Computed values

BaGe4O9 (Pca2_1); r2SCAN meta-GGA; magnetic moment per atom 0.0 μB per atom